Simulation summary

According to r2SCAN+rVV10, a (10-11) slab of SnPbTe2 (R-3m) (terminated by half a layer of Pb over Te, from the bulk band edges) has an electron affinity of 3.70 eV.
At the HSE06 level, a (001) slab of RhPtCa2O6 (C2/m) (terminated by O over Pt, from the bulk band edges) shows an electron affinity of 6.04 eV.
According to r2SCAN+rVV10, a (010) slab of AlHg2CuTe4 (Pmn21) (terminated by Hg2Te2 over CuAlTe2, from the bulk band edges) has an electron affinity of 4.39 eV.
According to HSE06, a (100) slab of PdMnO4 (C2/m) (terminated by 2 O over MnPd, from the bulk band edges) has an ionization potential of 8.94 eV.